Computed values

Compound  Space group  Functional  Result
SiIBr  Pnma, orthorhombic  r2SCAN+D4  mean atomic volume 34.9 Å³ per atom
TiSrN2  P4/nmm, tetragonal  r2SCAN  ρ 4.68 g cm⁻³; atomisation energy per atom 5.62 eV per atom
sodium hexafluorohafnate  P2_1/c, monoclinic  r2SCAN  E_form -3.66 eV per atom
Zn2Se4O9  C2  r2SCAN+rVV10  ρ 4.85 g cm⁻³; E_hull (compound itself excluded from the hull) 40 meV atom⁻¹